DFT results

| Formula | Symmetry | System | Theory | Remark | Result |
|---|---|---|---|---|---|
| MgZn2O3 | P3m1 | - | PBE | - | lowest optical phonon frequency at Γ (imaginary shown as negative) 80.10 cm-1 |
| Ta5Al2C3 | R-3m | - | PET-OMat-S (machine-learned potential) | - | lowest optical phonon frequency at Γ (imaginary shown as negative) 54.66 cm-1 |
| PbSnSSe | Pmm2 | - | PET-OMat-S (machine-learned potential) | - | lowest optical phonon frequency at Γ (imaginary shown as negative) -110.1 cm-1 |
| Sn5C3 | P-43m | - | LDA | - | lowest optical phonon frequency at Γ (imaginary shown as negative) 85.94 cm-1 |
| Na2HgO2 | I4/mmm | +3.6% shear strain between [100] and [001] | LDA | doubtful | lowest optical phonon frequency at Γ (imaginary shown as negative) 105.7 cm-1 |
| GeSnS4 | - | sheet, in the unit cell of GeSnSe4 | PBE+D3(BJ) | - | lowest optical phonon frequency at Γ (imaginary shown as negative) 83.61 cm-1 |
| hcp elemental magnesium | P6_3/mmc | - | r2SCAN | - | lowest optical phonon frequency at Γ (imaginary shown as negative) 138.3 cm-1 |
| ScInN2 | P3m1 | -2% biaxial strain in the (0001) plane | revPBE+D3(BJ)-ATM | - | lowest optical phonon frequency at Γ (imaginary shown as negative) 107.1 cm-1; direction-averaged optical dielectric constant 6.679 |
| Cu2HgSiSe4 | I-4 | - | PET-MAD-S 1.6 (machine-learned potential) | - | lowest optical phonon frequency at Γ (imaginary shown as negative) 37.30 cm-1 |
| BiSbSe2Te | R3m | - | LDA | - | lowest optical phonon frequency at Γ (imaginary shown as negative) 52.34 cm-1 |
| Fe4SnSi3 | R3 | - | SevenNet-0 (machine-learned potential) | - | lowest optical phonon frequency at Γ (imaginary shown as negative) 114.6 cm-1 |
| CoFePd3Ni3 | P-4m2 | - | SevenNet-l3i5 (machine-learned potential) | - | lowest optical phonon frequency at Γ (imaginary shown as negative) 77.45 cm-1 |